Hf3SnO8 in Amm2 by PBEsol (remark: doubtful) => orientationally averaged effective hole mass (harmonic average) 1.462 m0
MgCdPbGeO₆ in R3 by r2SCAN => orientationally averaged effective hole mass (harmonic average) 1.879 m0